First-principles data

compound, space group, theory, remark, theoretical band gap [eV]
(As4SeS2)(As4S3)2, "Cm, monoclinic", DFT-HSE06, -, 2.5
LiCuMgSe2, P3m1, DFT-r2SCAN, -, 1.4
Sr4Sm4Ga3AlO16, "Cm, monoclinic", DFT-HSE06, 4f levels left out, 5.5
Cd3Al2Sn3As8, I-43m, DFT-HSE06, -, 0.4
Na3SrTaO5, "P-1, triclinic", DFT-r2SCAN, -, 4.8
B9C2N9, "R3m, rhombohedral", GW (G₀W₀@r2SCAN), -, 5.8
Sr3Ge2Sb4, P21/c, DFT-HSE06, -, 0.9
Ga2AlP3, "Cmc2_1, orthorhombic", DFT-HSE06, -, 2.3
K8Ag8Mg8HfSn7O32, "P1, triclinic", DFT-HSE06, -, 2.8
B37N35, "Cm, monoclinic", DFT-r2SCAN, -, 1.4
Be6Ga8AlSi6B3N24, "P1, triclinic", DFT-HSE06, -, 5.8
CaGaSnN3, "Cc, monoclinic", DFT-HSE06, -, 2.6